First-principles data

| compound | space group | method | result |
|---|---|---|---|
| Na3La2YSe6 | No. 12 | r2SCAN+rVV10 | nearest neighbours (Y–Se) 2.88 Å; nearest neighbours (La–Se) 2.98 Å; nearest neighbours (Na–Se) 2.99 Å |
| Dy2NiMnO6 | P21/c | r2SCAN+U | nearest neighbours (Mn–O) 1.90 Å; nearest neighbours (Ni–O) 2.02 Å; nearest neighbours (Dy–O) 2.23 Å |
| Mg4CuGa | No. 15 | r2SCAN meta-GGA | nearest neighbours (Cu–Cu) 2.56 Å; nearest neighbours (Mg–Cu) 2.64 Å; nearest neighbours (Mg–Ga) 2.83 Å |
| Y3AuGa3 | C2/m | r2SCAN meta-GGA | nearest neighbours (Ga–Ga) 2.57 Å; nearest neighbours (Au–Ga) 2.58 Å; nearest neighbours (Y–Ga) 3.06 Å |
| La2CoAl4Ge2 | No. 139 | r2SCAN meta-GGA | nearest neighbours (Co–Al) 2.46 Å; nearest neighbours (Al–Ge) 2.78 Å; nearest neighbours (La–Ge) 3.05 Å |
| Ba2TiSe3S | No. 71 | r2SCAN+rVV10 | nearest neighbours (Ti–S) 2.38 Å; nearest neighbours (Ti–Se) 2.48 Å; nearest neighbours (Ba–Se) 3.23 Å |
| Y2Cu2In | No. 65 | r2SCAN meta-GGA | nearest neighbours (Cu–Cu) 2.49 Å; nearest neighbours (Cu–In) 2.82 Å; nearest neighbours (Y–Cu) 2.94 Å |
| PbTiO3 | No. 11 | r2SCAN+rVV10 | nearest neighbours (Ti–O) 1.84 Å; nearest neighbours (Pb–O) 2.25 Å |
| Pd4InBi | No. 12 | r2SCAN meta-GGA | nearest neighbours (Pd–In) 2.76 Å; nearest neighbours (Pd–Bi) 2.80 Å |
| RbBrO3 | No. 160 | r2SCAN meta-GGA | nearest neighbours (Br–O) 1.66 Å; nearest neighbours (Rb–O) 3.06 Å |
| BaSrYSbO6 | No. 16 | r2SCAN meta-GGA | nearest neighbours (Sb–O) 1.98 Å; nearest neighbours (Y–O) 2.20 Å; nearest neighbours (Sr–O) 2.62 Å; nearest neighbours (Ba–O) 2.75 Å |
| Mg3Cu2Ga | Fd-3m | r2SCAN meta-GGA | nearest neighbours (Cu–Ga) 2.51 Å; nearest neighbours (Mg–Cu) 2.79 Å |